First-principles data

optB88-vdW//rev-vdW-DF2 predicts that the reaction Ti(N(CH3)2)N* → Ti(N(CH3)2)* + N* on N/Ti-terminated TiN(100) (remark: this method puts whole depositions too far uphill) has a reaction energy for separately adsorbed reactants and products of 3.13 eV.